DFT results

Compound  Space group  System  Theory  Remark  Result
hydrogenated a-SiC containing 42 atom % H (Si40C44H60 supercell)  -  reaction Si-H + HBr → Si-Br + H2 of one molecule with one Si-H bond, at one 1.48 Å bond picked as typical, with the attacked Si bonded to 1 H, 1 C and 2 Si, and the leaving H to 1 Si  r2SCAN+rVV10  the glass is a bond-switching model  theoretical band gap Eg at Γ of the pristine host (no molecule present) 3.16 eV; theoretical band gap Eg of the simulation cell (Γ point, product) 2.88 eV
amorphous indium gallium zinc oxide with an atomic ratio of In:Ga:Zn = 1:3:2  -  O atom (bonded to 2 Ga and 2 Zn; to 1 Ga and 2 Zn without the defect; 2.85 Å from the defect) at an O vacancy holding one H (charge -1; as H on metal; the missing O was bonded to 2 Ga and 2 Zn; nearest metals Ga at 1.8 Å, Zn at 2.2 Å, Ga at 2.4 Å, Zn at 3.3 Å and Ga at 3.6 Å)  r²SCAN  such values missed their lab check; a learned potential made the glass; metals trap two of the electrons, and in HSE06 such forms are almost never as stable as charge +1  ¹⁷O quadrupolar coupling constant C_Q 1.21 MHz; ηQ 0.81
third transition state in the aqueous oxidation of the Si-P bond of Si(OH)3-PH2 (a cluster model of phosphorus-doped silicon) by HO2⁻  -  3 further explicit waters, etchant at 1 mol/L, multistep oxidation; at this point: P-O forms and O-O breaks  ωB97M-V/SMD//B3LYP-D4  -  IAO atomic charge at the Si centre 1.93 e; IAO partial charge of the leaving phosphorus atom -0.65 e
fluorinated m-HfO2(-111) at a coverage of 18.3 F atoms nm⁻²  -  C atom (bonded to H and 2 C; one of 3 alike) of intact adsorbed pyridine, coverage 0.76 per nm²  PBEsol ΔSCF on r2SCAN+rVV10 geometries  not checked against measurements; the surface is metastable, as it has a lower form; a bond of the surface opens  C 1s core-electron binding-energy shift relative to C bonded to H and 2 C in pyridine vapor, mean over 3 such atoms 0.53 eV
CH3OH(ads) → CH2OH(ads) + H(ads) on Ir(211) at a CH2CHCH2 precoverage of 1.8 nm⁻²  -  1.09 nm² cell  harmonic transition-state theory on r2SCAN+rVV10//rev-vdW-DF2  the same calculation in rev-vdW-DF2 missed its lab check on clean surfaces' barriers; any barrier to entering the layer is left out  log₁₀ of the reaction probability per gas-surface collision at 300 °C, without blocking by the layer -0.1
F/Si(100)-(2×1) with F-Si-Si-F dimers  -  etch step (*Si)2(*SiF)SiF + CF2(g) → (*Si)(*SiF)SiF-CF2-*Si (CF2 inserting into the Si-Si back bond), 1.18 nm² cell  r2SCAN+rVV10  this method missed its lab check on barriers; a barrierless path may exist; a lower path may exist  activation energy Ea with respect to the adsorbed reactant state 0.20 eV; ΔETS vs. isolated reactants -0.13 eV; energy barrier for the reverse reaction 1.69 eV; effective activation energy Ea,eff (greatest rise from any state to any later state) 0.20 eV
wurtzite gallium(III) nitride  P63mc  hydrogen interstitial adjacent to a substitutional lithium impurity at the gallium site, charge 0, spin 1/2, about Cs symmetry  DD-PBE0 on HSE06 geometries  -  summed spin population Σρ(Ga) -0.02 electrons; summed spin population Σρ(H) 0.00 electrons; summed spin population Σρ(Li) 0.03 electrons; summed spin population Σρ(N) 0.98 electrons
In_Si associated with H near the interface between SiO2 and Si(001), model 3  -  3.4 Å into the Si from interface 1  HSE  one site in one model; the passivant doesn't stay bonded at the defect; its rebonding leaves an atom further out short of a bond; its depth differs with its charge  total spin moment in charge state -1 1 Bohr magnetons; peak single-atom spin from Hirshfeld population analysis, on Si, in the -1 charge state 0.48 Bohr magnetons
baddeleyite (zirconium oxide)  -  substitutional magnesium impurity at the zirconium site adjacent to a substitutional hafnium impurity at the zirconium site, charge -1, spin 1/2, about C1 symmetry, nucleus: Zr with 7 O at 2.05 to 2.26 Å, 4.73 Å from the atom with the most spin  PBEsol on HSE06 geometries  this charge is never the stable one; the isotropic part is numerically unsure by about 3 MHz; the isotropic part lacks core polarization  ⁹¹Zr isotropic hyperfine coupling constant -0.17 MHz
zinc-blende GaAs  F-43m  C on As's site next to a vacancy of As, net spin 1 μB at charge +1 and 0 μB at charge 0  r²SCAN  one charge is never the lowest (negative U); one vibration describes it poorly; one charge would lose its carrier to a band; from an extrapolated curve; such values missed their lab check  Huang-Rhys parameter for charge state +1, from the relaxed geometry of charge state 0 69
the aqueous equilibrium [Au(C3H4N2)(H2O)]⁺ + C3H4N2 ⇌ [Au(C3H4N2)2]⁺ + H2O  -  ligand, in any protonation state: imidazole  ωB97M-V/SMD//B3LYP-D4 with 12 explicit outer waters  this method missed its lab check; the method's mean absolute error on like measurements is 2.5 log units  log10 of the association constant at 25 °C 10.0; standard Gibbs free energy of reaction at 25 °C -56.9 kJ mol⁻¹
bare non-crystalline InGaZnO4  -  one impact of a neutral 35 eV Ar atom, incident along the normal, aimed at a point 0.1 Å from the middle of the widest gap between the top atoms, on a line that passes 1.13 Å from O 1.8 Å below the top and 1.83 Å from Zn 2.4 Å below the top, slab at 0 K  RPBE molecular dynamics  not checked against measurements; one trajectory, not a mean; a learned potential made the glass  Ar projectile depth at deepest penetration (from the topmost host atom, positive downward) 6.75 Å; largest energy transferred to a single slab atom 6.30 eV